Simulation summary

HSE06+BSE run on AsHSr (space group #160) finished: median energy of optical excitations = 3.898 eV
r2SCAN run on MgTe (space group #225), -0.5% axial strain in the [001] direction finished: median energy of optical excitations = 4.901 eV
mBJ run on CdO₃Ti (space group #62) finished: median energy of optical excitations = 6.174 eV
SCAN run on B₂CdO₄ (space group #66) finished: median energy of optical excitations = 12.73 eV